First-principles data

[r2SCAN+rVV10] Cs2CuBr5 [I4mm]: distance to the next valence band = 0.18 eV
[r2SCAN meta-GGA] PmBiPa2O8 [Pmmm]: distance to the next valence band = 1.24 eV
[r2SCAN meta-GGA] Lu2GeO5 [C2/c]: distance to the next valence band = 0.14 eV
[r2SCAN+rVV10] defect chalcopyrite HgIn2Te4: distance to the next valence band = 0.00 eV